Simulation summary

Pt₂ScLaSi₂ (101̄2) surface (space group #164), Si termination above Pt by r2SCAN → surface energy σ 1.26 J/m^2
Nb2RhPt (space group I4/mmm), (101) surface, ending in half a plane of Rh over Nb by r2SCAN → surface energy σ 2.72 J/m^2
Ba₃GeO (100) surface (space group #140), Ba termination above BaGeO by r2SCAN+rVV10 (remark: The ionisation energy lies outside the usual range, so it may be wrong) → surface energy σ 0.57 J/m^2
Cd₂SrAs₂ (101̄2) surface (space group #164), As termination above Cd by r2SCAN+rVV10 → surface energy σ 0.77 J/m^2
ZnYGe (101̄4) surface (space group #194), Zn termination above Ge, Ge, Zn and 4 Y by r2SCAN → surface energy σ 1.19 J/m^2
thortveitite-type indium disilicate (001) surface, a half-occupied layer of In termination above 2 O by r2SCAN → surface energy σ 1.36 J/m^2
Sn₂Cr (010) surface (space group #70), Sn termination above Cr₂Sn₂ by r2SCAN → surface energy σ 0.68 J/m^2
In₂La (011) surface (space group #74), La termination above In by r2SCAN → surface energy σ 0.78 J/m^2
Mo₂Cu₃O₉ (010) surface (space group #2), O termination above O and Mo by r2SCAN → surface energy σ 0.47 J/m^2
In₂GeS₄ (110) surface (space group #12), a half-occupied layer of Ge termination above S by r2SCAN → surface energy σ 0.33 J/m^2
indium niobate (001) surface (space group #13), O termination above O and InNb by r2SCAN → surface energy σ 1.40 J/m^2
CuSmSrS₃ (101) surface (space group #62), Cu termination above a half-occupied layer of S and S by r2SCAN → surface energy σ 0.62 J/m^2
C15 Fe₂Lu (110) surface, a half-occupied layer of Fe termination above LuFe by r2SCAN → surface energy σ 1.80 J/m^2
Rb2BeF4 (space group Pnma), (001) surface, ending in Rb over 2 F by r2SCAN → surface energy σ 0.27 J/m^2
octalithium plumbate (21̄1̄3) surface (space group #148), Li termination above Li, Li and 2 O by r2SCAN → surface energy σ 0.77 J/m^2
HgAgPS₄ (010) surface (space group #7), S termination above HgS by r2SCAN → surface energy σ 0.16 J/m^2